Simulation summary

gas-phase dissociation Ni(CO)2(CNMe)⁻ → Ni(CO)2⁻ + CNMe, CNMe: methyl isocyanide / ωB97M-V//ωB97X-D3(BJ) (remark: not checked against measurements; the double hybrid and the other functionals disagree) / dissociation energy at 0 K: 1.37 eV
the gas-phase dissociation WFCl2⁻ → WFCl⁻ + Cl / ωB97M-V//ωB97X-D3(BJ) (remark: not checked against measurements; a ground state's spin is unsure) / dissociation energy at 0 K: 4.02 eV
gas-phase dissociation GaMe3(NHMe2)⁺ → GaMe2(NHMe2)⁺ + CH3 / ωB97M-V//ωB97X-D3(BJ) (remark: not checked against measurements) / dissociation energy at 0 K: 0.40 eV
gas-phase dissociation InH(OMe)2⁻ → In(OMe)2 + H⁻ / ωB97M-V//ωB97X-D3(BJ) (remark: not checked against measurements) / dissociation energy at 0 K: 3.16 eV
gas-phase dissociation Ru(Me-amd)2(CO)2⁺ → Ru(Me-amd)2(CO)⁺ + CO, Me-amd: N,N'-dimethylacetamidinato / ωB97M-V//ωB97X-D3(BJ) (remark: not checked against measurements) / dissociation energy at 0 K: 1.35 eV
dissociation of FeF2(CO)2⁺ into FeF2(CO) and CO⁺ in the gas phase / ωB97M-V//ωB97X-D3(BJ) (remark: not checked against measurements; a ground state's spin is unsure) / dissociation energy at 0 K: 5.40 eV
removal of one neutral CO fragment from the free HfF4(CO)⁻ ion to leave HfF4⁻ / ωB97M-V//ωB97X-D3(BJ) (remark: not checked against measurements) / dissociation energy at 0 K: 1.01 eV
gas-phase dissociation SiH2(OiPr)⁻ → SiH(OiPr) + H⁻ / ωB97M-V//ωB97X-D3(BJ) (remark: not checked against measurements) / dissociation energy at 0 K: 2.78 eV
the gas-phase dissociation AsMe2(SMe)⁻ → AsMe2 + SMe⁻ / ωB97M-V//ωB97X-D3(BJ) (remark: not checked against measurements; the ion is at best metastable) / dissociation energy at 0 K: 0.57 eV
unimolecular gas-phase decomposition of the rearranged OCH3 monocation to CH3⁺ + O, parent molecule: methoxy radical / ωB97M-V//ωB97X-D3(BJ) (remark: not checked against measurements) / dissociation energy at 0 K: 6.50 eV
gas-phase dissociation SiH(NMe2)3⁺ → Si(NMe2)3 + H⁺ / ωB97M-V//ωB97X-D3(BJ) (remark: not checked against measurements) / dissociation energy at 0 K: 10.08 eV
RhOI⁻(g) → RhI⁻(g) + O(g) / ωB97M-V//ωB97X-D3(BJ) (remark: not checked against measurements; unsure, as CCSD(T) disagrees) / dissociation energy at 0 K: 4.83 eV